Simulation summary

- PbMgCs2Te4 (I-42m, #121): DFT (LDA) (remark: doubtful: it includes the strain energy of another functional's geometry) ΔH_f -0.67 eV per atom
- Y2B2O4SeS (Cm, #8): DFT (PBEsol) ΔH_f -2.54 eV per atom
- aluminum niobate (AlNbO4) (Cmmm, #65): DFT (PBEsol) ΔH_f -2.83 eV per atom
- TiHfSb (I4mm): hybrid DFT (HSE06) ΔH_f -0.47 eV per atom
- wurtzite-stannite Cu2MgSiS4: hybrid DFT (HSE06) ΔH_f -0.86 eV per atom
- Al2Ru5Ta2Ti (P4/mmm, #123): MACE-MPA-0 (machine-learned potential) ΔH_f -0.63 eV per atom
- TiNa2TeO6 (R3, #146): RPA@r2SCAN ΔH_f -2.12 eV per atom
- Na2TlInI4 (P2/m): r2SCAN+rVV10 ΔH_f -1.22 eV per atom
- Rb4HCl3 (Cmmm): PBEsol+D3(BJ) (remark: doubtful: it includes the strain energy of another functional's geometry) ΔH_f -1.63 eV per atom
- Cu3Au2 (R-3m, #166): MACE-MPA-0 (machine-learned potential) ΔH_f 0.06 eV per atom
- NaLi3Sr2Se4 (Cm): DFT (PBEsol) ΔH_f -1.53 eV per atom
- SnCdSe2 (P4/mmm, #123): WC ΔH_f -0.51 eV per atom
- Co2Ga2Ge (P-3m1): DFT (PBEsol) ΔH_f -0.32 eV per atom
- GaInSc2O6 (P-3m1, #164): DFT (r2SCAN) ΔH_f -2.71 eV per atom
- MnPbSeTe (P4mm): hybrid DFT (HSE06) (remark: not the ground state; doubtful: it includes the strain energy of another functional's geometry) ΔH_f -0.60 eV per atom
- GeHfO4 (Cmmm, #65): vdW-DF ΔH_f -2.71 eV per atom
- Ba2SrW2O9 (R-3m): DFT (PBEsol) ΔH_f -2.76 eV per atom
- YNa2SbSe4 (P2/m, #10): DFT (PBEsol) ΔH_f -1.17 eV per atom
- InGa2AlSb4 (P-42m): DFT (PBEsol) ΔH_f -0.09 eV per atom
- Bi3Al2Ga (Imm2, #44): DFT (PBEsol) ΔH_f 0.09 eV per atom
- InGa2AsSb2 (Cm): vdW-DF3-opt1 (remark: doubtful: it includes the strain energy of another functional's geometry) ΔH_f -0.14 eV per atom
- Zr3Te2Se (R32): r2SCAN+rVV10 ΔH_f -1.21 eV per atom
- MoLa3O6 (R-3, #148): DFT (PBEsol) (remark: not the ground state) ΔH_f -2.94 eV per atom
- RbBiSeTe (R3m): DFT (r2SCAN) ΔH_f -0.81 eV per atom
- ordered TiTe0.75Se0.25 (C2, #5): DFT (PBEsol) ΔH_f -0.81 eV per atom
- HgSn2Pb2Te5 (Cm, #8): DFT (r2SCAN) ΔH_f -0.33 eV per atom
- SnCuAs (P6_3mc, #186): DFT (LDA) ΔH_f 0.06 eV per atom
- TiV2Rh9 (P-3m1): PET-OMAD-S (machine-learned potential) ΔH_f -0.49 eV per atom
- Ga2In2AsSb3 (P3m1, #156): DFT (PBEsol) ΔH_f -0.07 eV per atom
- NbCs2OCl5 (I4mm, #107): DFT (LDA) (remark: doubtful: it includes the strain energy of another functional's geometry) ΔH_f -2.07 eV per atom
- Cd4CsP2As (P4/mmm, #123): r2SCAN+D3(BJ) ΔH_f -0.30 eV per atom
- ZnLu2La (P4mm, #99): AM05 ΔH_f -0.11 eV per atom